DFT results

| Crystal | Space group | System | Theory | Result |
|---|---|---|---|---|
| Ba2NiTe4O10Cl2 | P-1 | neutral Cl vacancy, 38-atom cell | N12 | total spin moment per cell 3 μB; largest on-site spin moment 1.423 μB |
| La₄GePTe₂ | P2/m | Br on the P site, sublattice concentration 1/4 | hybrid DFT (HSE06) | substitution energy E_sub 0.40 eV |